a single W adatom on Ag(111) under 1.5% of biaxial tension
functional: transition-state theory on r2SCAN+rVV10
remark: not checked against measurements; only a scale, as the barrier is under 3 kT
rate per path of hopping in the easiest direction (25 °C): 2.7e+11 s⁻¹
rate per path of hopping in the easiest direction (100 °C): 3.5e+11 s⁻¹
rate per path of hopping in the easiest direction (250 °C): 4.8e+11 s⁻¹
rate per path of hopping in the easiest direction (400 °C): 5.8e+11 s⁻¹

single Au adatom on monolayer h-BN under 1.5% of biaxial tension
functional: transition-state theory on r2SCAN+rVV10
remark: this method missed its lab check on barriers; only a scale, as the barrier is under 3 kT
rate per path of hopping in the easiest direction (250 °C): 1.4e+11 s⁻¹
rate per path of hopping in the easiest direction (400 °C): 2.2e+11 s⁻¹

single Y adatom on the Ru(0001) surface
functional: transition-state theory on PBEsol with r2SCAN+rVV10's prefactor
remark: the same calculation in r2SCAN+rVV10 missed its lab check on barriers
rate per path of hopping in the easiest direction (25 °C): 1e+09 s⁻¹
rate per path of hopping in the easiest direction (100 °C): 4.7e+09 s⁻¹
rate per path of hopping in the easiest direction (250 °C): 2.6e+10 s⁻¹
rate per path of hopping in the easiest direction (400 °C): 6.8e+10 s⁻¹

single Ga adatom on the Mo(110) surface
functional: transition-state theory on RPBE with r2SCAN+rVV10's prefactor
remark: the same calculation in r2SCAN+rVV10 missed its lab check on barriers
rate per path of hopping in the easiest direction (25 °C): 1.4e+06 s⁻¹
rate per path of hopping in the easiest direction (100 °C): 2.6e+07 s⁻¹
rate per path of hopping in the easiest direction (250 °C): 7.1e+08 s⁻¹
rate per path of hopping in the easiest direction (400 °C): 4.5e+09 s⁻¹

single Cu adatom on Ga-substituted Al(111) (Ga in 1/4 of the top layer)
functional: transition-state theory on RPBE with r2SCAN+rVV10's prefactor
remark: not checked against measurements; the adatom is metastable, as it's lower once it enters or rearranges the surface; the added element's arrangement is assumed; only a scale, as the barrier is under 3 kT
rate per path of hopping in the easiest direction (400 °C): 2.2e+11 s⁻¹

isolated Cu adatom on 2 ML of pseudomorphic Cu on Pt(111)
functional: transition-state theory on r2SCAN+rVV10 with PBEsol's prefactor
remark: not checked against measurements; it's partly embedded in the top layer; the slab's magnetism may be an artefact; the added element's arrangement is assumed
rate per path of hopping in the easiest direction (25 °C): 2.1e+09 s⁻¹
rate per path of hopping in the easiest direction (100 °C): 1e+10 s⁻¹
rate per path of hopping in the easiest direction (250 °C): 5.9e+10 s⁻¹
rate per path of hopping in the easiest direction (400 °C): 1.6e+11 s⁻¹

a single Pt adatom on Cu(111) under 1.5% of biaxial compression
functional: transition-state theory on RPBE with r2SCAN+rVV10's prefactor
remark: not checked against measurements; only a scale, as the barrier is under 3 kT
rate per path of hopping in the easiest direction (25 °C): 5e+11 s⁻¹
rate per path of hopping in the easiest direction (100 °C): 6.5e+11 s⁻¹
rate per path of hopping in the easiest direction (250 °C): 8.8e+11 s⁻¹
rate per path of hopping in the easiest direction (400 °C): 1e+12 s⁻¹

single Ag adatom on the Rh(110) surface
functional: transition-state theory on RPBE with PBEsol's prefactor
remark: the same calculation in r2SCAN+rVV10 missed its lab check on barriers
rate per path of hopping in the easiest direction (25 °C): 2.3e+06 s⁻¹
rate per path of hopping in the easiest direction (100 °C): 3.5e+07 s⁻¹
rate per path of hopping in the easiest direction (250 °C): 8e+08 s⁻¹
rate per path of hopping in the easiest direction (400 °C): 4.5e+09 s⁻¹